First-principles data

DFT-PBEsol predicts that AgAlGaLiS4 (No. 82) has a total (electronic + ionic) dielectric constant of 8.2.
DD-RSH-CAM gives ZrSi5N8 (R-3m) a theoretical electronic band gap of 3.50 eV.
DFT (r2SCAN) gives Sn2SrTe3 (No. 164) an effective mass of electrons of 0.19 m₀.
DFT (r2SCAN) predicts that Al3N4Sc (No. 6) (biaxial ε_∥ = +2%, (100) plane) has a theoretical electronic band gap of 3.94 eV.
r2SCAN+rVV10 predicts that CGe2PbSi2 (No. 156) has a N(E) within ~0.2 eV of E_F of 0.045 states/eV per atom.
DFT-PBEsol gives AuC2SnW4 (No. 187) (remark: without LO-TO splitting) a top zone-centre optical mode of 670 cm⁻¹.
SOGGA gives Ta5V (No. 123) a N(E) within ~0.4 eV of E_F of 1.368 states/eV per atom.
SevenNet-l3i5 (machine-learned potential) gives In2O6SnSr (No. 146) a heat of formation of -1.85 eV atom⁻¹.